triclinic YSc2GaN4 in P1, #1, P1-type order, 50% pairs of dissimilar atoms by r2SCAN -> energy relative to the Cm ordering with 54% unlike pairs 11.61 meV atom⁻¹